Simulation summary

compound & space group & case & theory & calculated energy band gap [eV] \\
\hline
Al2CaTe4 & I422, tetragonal & (110) biaxial strain, ε∥ = +3%, ε⊥ = 0 & CAM-B3LYP & 4.67 \\
Pd3Al & P63/mmc & - & HSE06 hybrid DFT & 0.00 \\